Q: What does r2SCAN+rVV10 give for AcMoBO₆ [No. 4]?
A: The net spin moment is 0.00 μB/atom.

Task: estimate the r2SCAN+U result for Li2CoSnO4 [I-4m2].
Answer: net spin moment 0.00 μB/atom